With PBE, we obtain for Si2CGe in P63mc an enthalpy of formation of 0.38 eV atom⁻¹.

With PBEsol, we obtain for Ge1 Si7 in R3 an enthalpy of formation of 0.12 eV atom⁻¹.

With SevenNet-0 (machine-learned potential), we obtain for Ca1 Cu1 Se2 in P4/mmm an enthalpy of formation of -0.87 eV atom⁻¹.

Calculations on Cu1 Ni1 Zr1 in P-62m with SevenNet-0 (machine-learned potential) (remark: doubtful: it relaxed to a cell whose proportions differ from the given one's by over 8%) yield an enthalpy of formation of -0.35 eV atom⁻¹.

Calculations on F12 Mn3 Rb2 Zr1 in R-3m with PBE+U yield an enthalpy of formation of -3.30 eV atom⁻¹.

Calculations on Hf2 N5 Nb1 Ti2 in Imm2 with LDA (remark: doubtful: it includes the strain energy of another functional's geometry) yield an enthalpy of formation of -2.03 eV atom⁻¹.

Calculations on In2CO in P-6m2 with PBEsol yield an enthalpy of formation of -0.09 eV atom⁻¹.

Calculations on Nb1 S2 Se2 W1 in Pm with rSCAN (remark: doubtful: it includes the strain energy of another functional's geometry) yield an enthalpy of formation of -0.87 eV atom⁻¹.

With PBE, we obtain for Cr1 O9 W2 in Cmmm an enthalpy of formation of -1.82 eV atom⁻¹.

Calculations on Co1 Pt1 Rh1 Ru1 in P4mm with SevenNet-0 (machine-learned potential) yield an enthalpy of formation of 0.07 eV atom⁻¹.

With PBEsol+D3, we obtain for InGa4PAs4 in Cm an enthalpy of formation of -0.31 eV atom⁻¹.

Calculations on La8Te in P-62m with PBEsol yield an enthalpy of formation of -0.30 eV atom⁻¹.